- Sc6AsP2Se3 (C2/m): DFT (LDA) enthalpy of formation -1.74 eV per atom
- MgMoBr6 (R-3): DFT-HSE06 enthalpy of formation -0.98 eV per atom
- La2RhPtGa6 (Amm2): DFT-r2SCAN enthalpy of formation -0.84 eV per atom
- BaRh3B2 (P6/mmm): TM (remark: doubtful: it includes the strain energy of another functional's geometry) enthalpy of formation -0.44 eV per atom
- Cs3OI (Pm-3m): revTPSS enthalpy of formation -1.27 eV per atom
- TiNiAl2 (Cmcm): DFT-r2SCAN enthalpy of formation -0.55 eV per atom
- SrMgTi2N4 (P4mm): DFT-PBEsol enthalpy of formation -1.31 eV per atom
- TaMo4W (Amm2): RPA@r2SCAN enthalpy of formation -0.09 eV per atom
- V2NiPt2Pd (Pmm2): DFT-HSE06 enthalpy of formation -0.46 eV per atom
- Ni2PtTe6 (R-3): DFT-PBEsol enthalpy of formation -0.31 eV per atom
- Hf5ZrRh4Cu2 (I4/mmm): DFT-PBEsol enthalpy of formation -0.59 eV per atom
- Ta5Pt (C2/m): DFT-HSE06 enthalpy of formation -0.34 eV per atom